DFT results

Crystal & Space group & System & Theory & Remark & Result & measured \\
\hline
Al2 In1 N3 & P$\bar{3}$m1, no. 164 & at 9 GPa & PET-MAD-S 1.6 (machine-learned potential) & - & volume per atom 9 Å3/atom & - \\
As1 S1 Sb1 Se2 & C2/m, no. 12 & - & rev-vdW-DF2 & - & volume per atom 25 Å3/atom & - \\
Al7 Ga1 N8 & Cmmm, no. 65 & (001) biaxial strain, ε = +2% & DFT-PBEsol & - & strain-induced change in total energy 13.21 meV/atom; average in-plane stress (tensile positive) 12.31 GPa & - \\
Cd2 S3 Se1 Zn2 & C2, no. 5 & - & DFT-r2SCAN & - & min. optical phonon freq. at Γ (imag. as negative) 60.91 cm-1 & - \\
PdSe2Br6 & P-1 & at 4 GPa & r2SCAN+D3(BJ) & - & lattice constant a 3.926 Å; lattice constant b 7.274 Å; c 8.557 Å; mass per unit volume 5.370 g/cm³; nearest-neighbor distance averaged over all atoms 2.361 Å & - \\
zinc cyanamide & R$\bar{3}$m, no. 166 & - & PBEsol+D3(BJ) & - & electron band mass 0.70 m₀ & - \\
Ga1 Ge1 In1 N4 Zn1 & Pm, no. 6 & with the lattice vectors of ZnInGaSnN$_4$ & DFT-r2SCAN & - & nearest-neighbor distance averaged over all atoms 1.950 Å; mean distance between the germanium site and the 4 closest atoms 1.944 Å & - \\
Ba2AgCuTe2F2 & P-4m2 & - & DFT (LDA) & - & electron band mass 0.33 m₀ & - \\
Ga1 Rh7 & Fm$\bar{3}$m, no. 225 & under uniaxial strain of +1.6% in the [001] direction & DFT-HSE06 & without LO-TO splitting & highest-frequency Γ mode without LO–TO splitting 262 cm-1 & - \\
NbRuAl & P-6m2 & - & DFT-r2SCAN & - & mass per unit volume 7.873 g/cm³; nearest-neighbor distance averaged over all atoms 2.619 Å; lattice constant a 4.312 Å; c 2.895 Å; mean distance between the aluminum site and the 3 closest atoms 2.489 Å & - \\
Br1 Cl1 In2 & Pm, no. 6 & - & rev-vdW-DF2 & - & volume per atom 31 Å3/atom & - \\
As1 Ba1 Ge3 Sr3 & Pmm2, no. 25 & - & PET-MAD-S 1.6 (machine-learned potential) & - & heat of formation -0.8 eV per atom & - \\
Co2 Dy1 Ti2 & I4/mmm, no. 139 & - & PBEsol+U+SOC & - & net spin moment 1.0 μ_B/atom & - \\
Ag2 Al1 & I4/mmm, no. 139 & - & DFT-HSE06 & - & volume per atom 17 Å3/atom & - \\
SnSi3Ge4 & R3m & - & DFT-PBEsol & without LO-TO splitting & highest-frequency Γ mode without LO–TO splitting 392 cm-1 & - \\
L12 Pd$_3$Cu & - & - & rev-vdW-DF2 & without LO-TO splitting & highest-frequency Γ mode without LO–TO splitting 232 cm-1 & - \\
C1 Mn2 Si2 Y2 & C2/m, no. 12 & at 1.5 GPa & PET-OMat-S (machine-learned potential) & without LO-TO splitting & highest-frequency Γ mode without LO–TO splitting 699 cm-1 & - \\
Al1 B1 N2 & P3m1, no. 156 & +1% (0001) biaxial strain, out-of-plane dimension fixed & EV93 & - & theoretical E$_g$^dir 5.035 eV & - \\
Al3 As2 In1 Sb2 & R3m, no. 160 & at 6 GPa & PET-OMAD-S (machine-learned potential) & - & min. optical phonon freq. at Γ (imag. as negative) 30.32 cm-1 & - \\
Na4PdPtSe4 & Cm & - & DFT-r2SCAN & - & electron band mass 0.66 m₀ & - \\
B2 La2 Ni1 Pd1 Rh4 & I4/mmm, no. 139 & under uniaxial strain of +3% in the [001] direction, other dimensions fixed & SCAN+rVV10 & - & density of states within about 0.2 eV of the Fermi energy 0.226 states/eV per atom & - \\
strontium hafnate & Cmcm, no. 63 & (001) biaxial strain, ε = +1.5% & DD-r2SCANH+SOC & - & theoretical VBM–CBM gap 5.7 eV & unstrained SrHfO3 (cubic perovskite, Pm-3m): band gap = 6.1 eV \\
Ba3 Bi2 Ca1 Sn2 & Fmmm, no. 69 & - & DFT-PBEsol & - & volume per atom 34 Å3/atom & - \\
Pt1 S2 Se2 Sn1 & C2/m, no. 12 & - & rVV10 & without LO-TO splitting & highest-frequency Γ mode without LO–TO splitting 297 cm-1 & - \\